Computed values

HSE06 on r²SCAN geometries predicts that the nearest metal to an H on metal at interstitial H (charge -1) in amorphous In-Ga-Zn-O (In:Ga:Zn = 1:1:2) (remark: such values missed their lab check; a learned potential made the glass; some sites include a lasting rearrangement of the glass; most sites probably have a lower form) has a site-averaged magnitude of the ⁷¹Ga NMR quadrupolar coupling C_Q (5 such Ga sites) of 17.5 MHz, a ⁷¹Ga QCC magnitude (C_Q), min. of 5 sites where the metal is Ga of 16.2 MHz, an absolute ⁷¹Ga C_Q (highest of 5 sites where that metal is Ga) of 20.0 MHz and a site-to-site variation (1σ) in the magnitude of the ⁷¹Ga nuclear quadrupole coupling constant C_Q among 5 gallium sites of 1.6 MHz.
LC-ωPBE predicts that Si dangling bond back-bonded to two Si and one O near the interface of the HfO2/SiO2/Si(001) stack (0.6 Å into the Si from interface 1, the upper (001) face of Si against SiO2, total charge 0, reaction: Si• + HF → Si-F + H) (remark: one path at one site in one model; the molecule starts bonded to another atom; the released atom ends up bonded, not free; not checked against measurements) has an activation energy of the forward reaction of 2.12 eV and a reaction energy of 0.17 eV.